According to optB88-vdW//rev-vdW-DF2, the reaction cyclo[C(CH2CH3)CH2CH2CH2CHCH]* → cyclo[C(CH2CH3)CH2CH2CHCHCH]* + H* on Ru(10-15) (remark: not checked against measurements) has a reaction energy (each species adsorbed separately) of -0.31 eV.
At the r2SCAN+rVV10 level, the reaction Ru(tmm)(CO)3 → C7H5O3Ru* + H* (by C-H scission; Ru(tmm)(CO)3 = tricarbonyl(trimethylenemethane)ruthenium) on Mo(110) (clean surface) (1.12 nm² cell) (remark: not checked against measurements) shows a reaction energy (from the separated reactants to the adsorbed products) of -6.09 eV.
At the optB88-vdW//r2SCAN+rVV10 level, the reaction Si3H8 → SiH2(SiH3)* + SiH3* (opening one of the surface's Si-O bonds) on dried amorphous SiO2, with strained, exposed Si and 1.4 free OH per nm² (1.45 nm² cell) (remark: not checked against measurements; one patch of a glass that a learned potential made; the slab has a lower form) shows a reaction energy (from the separated reactants to the adsorbed products) of -1.47 eV.
At the optB88-vdW//rev-vdW-DF2 level, the transfer of one H atom from adsorbed C6H6 to the Ir(111) surface to leave adsorbed cyclo[CCHCHCHCHCH] (remark: not checked against measurements) shows a reaction energy (each species adsorbed separately) of 0.62 eV.
According to optB88-vdW//r2SCAN+rVV10, the reaction MoCp2H2 → MoH(C5H5)2* + H* (MoCp2H2 = bis(cyclopentadienyl)dihydridomolybdenum) at a full inhibitor layer of butanethiol (bound by BuSH → C4H9* + S* + ½ H2; 2.7 per nm²) on W(110) (clean surface) (1.48 nm² cell) (remark: not checked against measurements; a spectator ligand has slipped on or left its metal; the inhibitors move aside, over an unknown barrier) has a reaction energy (from the separated reactants to the adsorbed products) of -0.83 eV.
At the rev-vdW-DF2//r2SCAN+rVV10 level, the reaction TiCl3* → TiCl2* + Cl* (further dissociation; following TiCl4 → TiCl3* + Cl*; the grafted Ti is bonded to three Rh of the surface) on clean (111) surface of Rh (0.99 nm² cell) (remark: not checked against measurements; its electronic state is in doubt; r2SCAN+rVV10's magnetism here may be an artefact) shows a reaction energy of 0.14 eV and a reaction energy (to the product, at the best site found) of -0.08 eV.
At the r2SCAN+rVV10 level, the reaction HfCl4 → HfCl3* + Cl* at a full inhibitor layer of hexanethiol (bound by HexSH → C6H13S* + ½ H2; 6.1 per nm²) on bare Cu(111) (1.48 nm² cell) (remark: not checked against measurements; a product has no bond to the surface, and might desorb; includes a rearrangement of the surface; the inhibitors move aside, over an unknown barrier) shows a reaction energy (from the separated reactants to the adsorbed products) of 0.68 eV.
At the HSE06-D3(BJ)//r2SCAN+rVV10 level, the reaction O-H* + HfCl4 → O-HfCl3* + HCl at a full inhibitor layer of 2,2,6,6-tetramethyl-3,5-heptanedione (enol) (bound by Hthd + OH* → C11H19O2* + H2O; 1.7 per nm²) on amorphous HfO2 with 6.7 OH per nm² (1.19 nm² cell) (remark: not checked against measurements; a surface atom is drawn up, over an unknown barrier; one patch of a glass that a learned potential made) shows a reaction energy (from the separated reactants to the separated products) of 0.63 eV.